DFT results

r²SCAN0 gives rhenium trichloride in No. 166 an energy of formation of -0.87 eV per atom. In the lab, it shows a formation enthalpy of -789 kJ/mol for Re3Cl9 (hexagonal, 298 K).